| Crystal | Space group | Functional | Result |
|---|---|---|---|
| Ca2NiMnO6 | P312 | r2SCAN+U shifted to the HSE06 gap | refractive index at 589 nm (across c) 2.21; refractive index at 589 nm (along c) 2.56 |
| C7H11ClN2O2S | P-1, triclinic | r2SCAN+rVV10 shifted to the HSE06 gap | refractive index at 589 nm (at 39° from b) 1.56; refractive index at 589 nm (at 23° from c) 1.88; refractive index at 589 nm (at 41° from a) 1.92 |